deposition of solid W from W(CO)₆ vapor and 18/5 equiv of gaseous CH₃CH(CH₃)OH with 24/5 CH₃C(CH₃)O and 12/5 CO₂ as gaseous byproducts by rev-vdW-DF2 (remark: this method missed its lab check, putting depositions too far uphill) -> electronic reaction energy -0.70 eV, reaction free energy with each gas at 1 bar (200 °C) -2.80 eV, reaction free energy with each gas at 1 bar (300 °C) -3.19 eV, reaction free energy with each gas at 1 bar (400 °C) -3.58 eV
the reaction Ru(hfac)2(CO)2(g) + 3 O2(g) + 10/3 NH3(g) → Ru(s) + 12 CO(g) + 5/3 N2(g) + 12 HF(g), hfac: hexafluoroacetylacetonate by rev-vdW-DF2 (remark: this method missed its lab check, putting depositions too far uphill) -> electronic reaction energy -1.81 eV, reaction free energy with each gas at 1 bar (200 °C) -16.84 eV, reaction free energy with each gas at 1 bar (300 °C) -19.68 eV, reaction free energy with each gas at 1 bar (400 °C) -22.52 eV
reaction 1/2 [ScBr3]2(g) + 5/4 Si2H6(g) → ScSi(s) + 3/2 SiBr2(g) + 15/4 H2(g) by RPBE//rev-vdW-DF2 (remark: this method missed its lab check, putting depositions too far uphill) -> electronic reaction energy 3.23 eV, reaction free energy with each gas at 1 bar (200 °C) 1.11 eV, reaction free energy with each gas at 1 bar (300 °C) 0.71 eV, reaction free energy with each gas at 1 bar (400 °C) 0.31 eV